Compound; Space group; Method; Calculated smallest valence-to-conduction band separation at the same k-point [eV]
triclinic HgSe3S3; P-1, #2; HSE; 1.92